Within DFT-PBEsol, the neutral point defect V_O in barium titanium manganese oxide Ba2TiMnO6 [No. 225] (30-atom cell) (remark: not the ground state; doubtful: the moment doesn't fit the electron count, so bands are partly filled on this k-mesh) is found to have a net spin magnetization integrated over the cell of 9.386 μ_B and a maximum site-projected spin moment of 3.249 μ_B.
Within DFT-PBEsol, a neutral Li vacancy (site 1 of 2) in Li3VO4 [Pmn21] (32-atom cell) is found to have a net spin magnetization integrated over the cell of 0.998 μ_B and a maximum site-projected spin moment of 0.152 μ_B.
The neutral point defect V_Si in LiSi2N3 [No. 36] (36-atom cell) was studied in DFT-r2SCAN, where its net spin magnetization integrated over the cell equals 4 μ_B and its maximum site-projected spin moment equals 1.062 μ_B.
The neutral point defect V_P (next to 4 Al) in indium gallium aluminum phosphide InGaAl4P6 [No. 21] (24-atom cell) was studied in DFT (LDA) (remark: doubtful), where its net spin magnetization integrated over the cell equals 0.481 μ_B and its maximum site-projected spin moment equals 0.104 μ_B.
The neutral point defect V_B in wurtzite boron nitride (under +1.5% of biaxial strain in the (0001) plane, 36-atom cell) was studied in DFT-PBEsol (remark: doubtful: the moment doesn't fit the electron count, so bands are partly filled on this k-mesh), where its net spin magnetization integrated over the cell equals 1.222 μ_B and its maximum site-projected spin moment equals 0.414 μ_B.
The point defect Cd_In in ordered In0.25Al0.75As0.25Sb0.75 [No. 160] (1 in 4) was studied in DFT-PBEsol (remark: doubtful: the moment doesn't fit the electron count, so bands are partly filled on this k-mesh), where its net spin magnetization integrated over the cell equals 0.550 μ_B and its maximum site-projected spin moment equals 0.057 μ_B.
The neutral point defect Pb_Br in HPbOBr [No. 62] (32-atom cell) was studied in DFT-PBEsol (remark: doubtful: the moment doesn't fit the electron count, so bands are partly filled on this k-mesh), where its net spin magnetization integrated over the cell equals 2.625 μ_B and its maximum site-projected spin moment equals 0.606 μ_B.
Within DFT (LDA), the point defect N_O (site 1 of 2) in rubidium tantalum oxide Rb3TaO8 [No. 121] (1 in 16) is found to have a net spin magnetization integrated over the cell of 1 μ_B and a maximum site-projected spin moment of 0.437 μ_B.
Within DFT-PBE, the neutral point defect O_i in sodium chromite (NaCrO2) [No. 12] (32-atom cell) is found to have a net spin magnetization integrated over the cell of 0.000 μ_B and a maximum site-projected spin moment of 2.929 μ_B.
Sn substituting for Al (site 2 of 4) in Al4Se3S [P3m1] (1 in 16) was studied in PBE+D3 (remark: doubtful), where its net spin magnetization integrated over the cell equals 0.111 μ_B and its maximum site-projected spin moment equals 0.004 μ_B.
The point defect Se_Cl in Ba2F2BrCl [No. 99] (1 in 4) was studied in PBE+D3(BJ), where its net spin magnetization integrated over the cell equals 1 μ_B and its maximum site-projected spin moment equals 0.804 μ_B.
Within DFT-PBEsol, the point defect Sc_Sn in SnOS [No. 198] (1 in 8) is found to have a net spin magnetization integrated over the cell of 0.923 μ_B and a maximum site-projected spin moment of 0.066 μ_B.
The neutral point defect V_Pa in protactinium tetrabromide (PaBr4) [No. 141] (30-atom cell) was studied in PBEsol0, where its net spin magnetization integrated over the cell equals 1 μ_B and its maximum site-projected spin moment equals 0.903 μ_B.
Within DFT (LDA), the neutral point defect V_S in a sheet of zirconium disulfide (ZrS2) (36-atom cell) (remark: doubtful) is found to have a net spin magnetization integrated over the cell of 0.168 μ_B and a maximum site-projected spin moment of 0.009 μ_B.
Within DFT (LDA), the point defect Sn_Al (site 3 of 3) in ordered Ga0.5Al1.5BN3 [No. 8] (1 in 9) is found to have a net spin magnetization integrated over the cell of 0.995 μ_B and a maximum site-projected spin moment of 0.390 μ_B.
The point defect P_O (1-fold site) in ordered Zn2Sn0.5Si0.5O4 [No. 216] (1 in 32) was studied in r²SCAN+rVV10, where its net spin magnetization integrated over the cell equals 1 μ_B and its maximum site-projected spin moment equals 0.263 μ_B.
Within DFT-r2SCAN, the point defect Cu_Cd in ordered Cd0.5Mg0.5S [No. 156] (1 in 9) is found to have a net spin magnetization integrated over the cell of 1 μ_B and a maximum site-projected spin moment of 0.417 μ_B.
The point defect Cl_Se (next to 3 Mo) in ordered W0.5Mo0.5SSe [No. 156] (1 in 8) was studied in PBE+D3(BJ) (remark: doubtful), where its net spin magnetization integrated over the cell equals 0.161 μ_B and its maximum site-projected spin moment equals 0.045 μ_B.
Within DFT-PBE, the point defect As_Te (4-fold site) in B2Te5 [No. 87] (1 in 20) (remark: doubtful: the moment doesn't fit the electron count, so bands are partly filled on this k-mesh) is found to have a net spin magnetization integrated over the cell of 0.552 μ_B and a maximum site-projected spin moment of 0.198 μ_B.
Within DFT (LDA), the point defect Si_N (next to 3 Al and 3 Y) in yttrium indium aluminum nitride YInAlN3 [No. 156] (1 in 12) (remark: doubtful) is found to have a net spin magnetization integrated over the cell of 0.251 μ_B and a maximum site-projected spin moment of 0.036 μ_B.
The neutral point defect V_As (next to 1 Ga and 3 In) in ordered In0.75Ga0.25As [No. 38] (32-atom cell) was studied in DFT-PBE (remark: doubtful), where its net spin magnetization integrated over the cell equals 0.256 μ_B and its maximum site-projected spin moment equals 0.026 μ_B.
The point defect K_Ba in barium calcium tungstate (Ba2CaWO6) [No. 87] (1 in 6) was studied in DFT-PBEsol (remark: doubtful: the moment doesn't fit the electron count, so bands are partly filled on this k-mesh), where its net spin magnetization integrated over the cell equals 0.850 μ_B and its maximum site-projected spin moment equals 0.072 μ_B.
Within DFT-PBEsol, the point defect Si_N (next to 1 Al, 1 In and 4 Sc) in ordered Al0.25Sc0.5In0.25N [No. 139] (1 in 16) (remark: doubtful) is found to have a net spin magnetization integrated over the cell of 0.110 μ_B and a maximum site-projected spin moment of 0.023 μ_B.
Within DFT (LDA), the point defect Pb_Na in sodium platinum hydride Na2PtH6 [No. 225] (1 in 8) (remark: doubtful) is found to have a net spin magnetization integrated over the cell of 0.001 μ_B and a maximum site-projected spin moment of 0.000 μ_B.